According to r2SCAN+rVV10, the reaction H2O(g) → OH* + H* (dissociative adsorption; OH goes to the Sn atom and H to the Ge atom) at the two atoms of one dimer (bare Ge and bare Sn) on Ge(001)-(2×1):H surface, apart from the reacting sites (surface supercell of 2.56 nm²) has a O-Sn distance at the transition state (a bond that the reaction forms) of 2.14 Å, a H-Ge distance at the transition state (a bond that the reaction forms) of 1.75 Å, a O-H distance at the transition state (a bond that the reaction breaks) of 1.43 Å and a lower bound on the transition state's imaginary frequency of 1149 cm-1.